Simulation summary

According to DFT (r2SCAN), an additional B atom in a-Ti35Al15N50 (mean of the values at each cell's most stable position) (remark: a most stable site has a host atom moved to another place, and a lower one may have been missed; a learned potential made the glass) has a nearest-neighbour distance of B of 1.47 angstrom and a coordination number of B of 6.